Calculated properties

Calculations on gallium nitride (P6₃mc) (wurtzite-type, compressed along [0001] with transverse and shear stresses relaxed to zero) with r2SCAN yield a d(Ga–N) of the most stretched bond at compressive strain ε_c = 0% of 1.949 angstrom, a d(Ga–N) of the most stretched bond at compressive strain ε_c = 0.8% of 1.947 angstrom, a d(Ga–N) of the most stretched bond at compressive strain ε_c = 2% of 1.945 angstrom, a d(Ga–N) of the most stretched bond at compressive strain ε_c = 4% of 1.941 angstrom, a d(Ga–N) of the most stretched bond at compressive strain ε_c = 6% of 1.939 angstrom and a d(Ga–N) of the most stretched bond at compressive strain ε_c = 8% of 1.937 angstrom.